{"formula": "bare Ir(111)", "case": "surface Ir atom (bonded to H and 9 Ir, and to C of the adsorbate; level with the adsorbate-free surface's top heavy atom) beside intact adsorbed RuCp2, coverage 0.98 per nm²", "xc": "r2SCAN+rVV10", "remark": "partly dissociated, with a bond stretched by over 18%; at best metastable, as a reacted form is lower", "bonded Ir–H distance [Å]": 1.94, "smallest bonded Ir–Ir distance [Å]": 2.63, "longest Ir-Ir bond distance [Å]": 2.81, "length of the Ir-C bond to the adsorbed species [Å]": 2.38}